Simulation summary

Within r2SCAN meta-GGA, SrFe2Ge2 (strontium iron germanide) in C2/m, no. 12 is found to have a maximum on-site magnetic moment of 2.77 μ_B, a saturation magnetic polarisation Js of 0.00 T, an absolute spin polarisation at the Fermi level of 0.00 % and an energy of the lowest non-ferromagnetic order relative to the ferromagnetic state of -56 meV per magnetic atom.
KV3Se3 in P21/m was studied in r2SCAN meta-GGA (remark: the magnetic order is undecided), where its maximum on-site magnetic moment equals 1.69 μ_B, its saturation magnetic polarisation Js equals 0.17 T, its absolute spin polarisation at the Fermi level equals 18 % and its energy of the lowest non-ferromagnetic order relative to the ferromagnetic state equals -221 meV per magnetic atom.
Within r2SCAN meta-GGA, Mg3BN3 in P63/mmc, no. 194 is found to have an E_f of -0.96 eV per atom.
Ir3Si in I4/mcm was studied in r2SCAN meta-GGA, where its E_f equals -0.40 eV per atom. As measured, it has a formation enthalpy of -36.7 kcal/mol (298 K).
CuAlTeSe in Cc, no. 9 was studied in r2SCAN+rVV10, where its fully quasi-harmonic mean linear thermal expansivity at T = 300 K computed with r2SCAN equals 8.7 10⁻⁶/K and its proportion of the positive part of the thermal expansion coefficient α at 300 K cancelled by phonons with Grüneisen parameter γ < 0, from the r2SCAN functional equals 10 %.
K6MgCl8 (potassium magnesium chloride) in Fm-3m, no. 225 was studied in r2SCAN meta-GGA, where its crystallographic density Dx equals 1.90 g/cm³, its E_compound − E_competing phases equals 14 meV atom⁻¹ and its E_coh equals 3.37 eV per atom.
Within r2SCAN+rVV10, the POBr2F(10-1) surface in P21/c, no. 14 (remark: perhaps lowered by a distortion) is found to have a surface energy per unit area of 0.15 J/m2.
Within diffusion Monte Carlo on cohesion (with LDA's fixed nodes, against r2SCAN), Be2PN3 in Cmc21, no. 36 is found to have a DMC correction to the cohesive energy of -0.07 eV per atom.